First-principles data

rhombohedral Al₂BiLaO₆ (R32) (+2% biaxial strain in the (0001) plane) was studied in r2SCAN+D3(BJ)-ATM, where its V/N equals 11 Å3/atom.
Within PET-OMat-S (machine-learned potential), rhombohedral Sc₄Te₃ (R3̄m) is found to have a wavenumber of the lowest-lying optical phonon at the Brillouin zone centre (negative if imaginary) of 61.28 cm^-1.
Within PBEsol, orthorhombic CoFe (Cmm2) (+4.5% biaxial strain in the (010) plane) is found to have a lattice parameter a of 2.909 Å, a unit-cell edge length b of 3.821 Å, a c-axis lattice parameter of 12.36 Å, a ρ_calc of 8.325 g/cm³, a mean distance to the closest neighbouring atom of 2.401 Å and a smallest first-neighbour distance of cobalt of 2.401 Å. Experimentally, unstrained CoFe (phase not stated) has a density of 8.3 g/cm³ (Permendur, nominal 50% Co).
LaFeSb3 (Pbcm) was studied in PBE, where its highest spin moment of any atom equals 1.480 Bohr magnetons.